crystal & space group & expt. & theory & result \\
\hline
orthorhombic Dy$_{2}$OS$_{2}$ & No. 62 & - & r2SCAN & m$_{e}$* 0.52 m_e \\
triclinic C$_{16}$H$_{22}$N$_{2}$ & No. 2 & - & r2SCAN+rVV10 & 45 component of the elastic stiffness tensor in Voigt notation 0.9 GPa; 46 component of the elastic stiffness tensor in Voigt notation 1.3 GPa; 56 component of the elastic stiffness tensor in Voigt notation -1.2 GPa \\
KCu2NbSe4 & Ama2 & - & r2SCAN+rVV10 & energy above the convex hull 0.0 meV atom⁻¹; cohesion energy 4.18 eV/atom; mass density 4.72 g/cm^3 \\
rock-salt RbBr & No. 225 & - & r2SCAN+rVV10 & Rb–Br nearest-neighbor distance 3.42 Å \\
monoclinic Sc$_{8}$Ag$_{2}$In & No. 12 & - & r2SCAN & mean atoms-in-molecules (AIM) basin volume for Sc 16.6 Å³; mean atoms-in-molecules (AIM) basin volume for Ag 36.0 Å³; mean atoms-in-molecules (AIM) basin volume for In 43.2 Å³ \\
tetragonal NiPtTeO$_{6}$ & No. 102 & - & r2SCAN+U & net magnetic moment μ 0.00 μB/atom \\
Sr2EuSbO6 & R-3 & Sr2EuSbO6 (tetragonal): density = 6.3 g/cm³ & r2SCAN & energy above the convex hull 8 meV atom⁻¹; cohesion energy 5.26 eV/atom; mass density 6.25 g/cm^3; SOC-corrected formation energy -2.732 eV/atom \\
La3MgAl8 & R3m & - & r2SCAN & CIELAB lightness 86; a* 0.00; CIELAB b* (+ yellow, − blue) 2; C*$_{ab}$ 2 \\
tetragonal Ba$_{2}$Mg$_{3}$In$_{4}$Ga & No. 115 & - & r2SCAN & R(450 nm) 59 %; R(550 nm) 55 %; R(633 nm) 57 %; R(650 nm) 57 % \\
orthorhombic Ba$_{2}$Zn$_{3}$In & No. 69 & - & r2SCAN & R(450 nm) 35 %; R(550 nm) 47 %; R(633 nm) 59 %; R(650 nm) 60 % \\
LiSr3IrO6 & C2/c & - & r2SCAN & net magnetic moment μ 0.00 μB/atom \\
Hf5Sn3N & P63/mcm & - & r2SCAN & ρλ along the worst axis 36.1 ×10⁻¹⁶ Ω m² \\